Calculated properties

amorphous Ga-Zn oxide (Ga:Zn = 5:1), O atom (bonded to 3 Ga; 2.25 Å from the defect) at interstitial H (charge -1; as a hydroxyl; nearest metals Ga at 2.4 Å, Ga at 2.5 Å, Ga at 2.8 Å, Ga at 3.0 Å and Ga at 3.2 Å); LAK on r²SCAN geometries (remark: such values missed their lab check; a learned potential made the glass; metals trap two of the electrons; includes a lasting rearrangement of the glass); quadrupole coupling C_Q of ¹⁷O 4.24 MHz